r2SCAN0 predicts that As substituting for Se (3-fold site) in BaSiSe3 in C2/m (8.33% As) has a calculated energy separation between the highest filled and lowest empty states of 2.325 eV, a net spin magnetisation per cell of 1 μ_B and a largest single-site spin moment (m_max) of 0.348 μ_B.
DSH predicts that neutral H_i in MnHgF6 in R-3, #148 (32-atom simulation cell) has a calculated energy separation between the highest filled and lowest empty states of 5.077 eV, a net spin magnetisation per cell of 13 μ_B and a largest single-site spin moment (m_max) of 3.847 μ_B.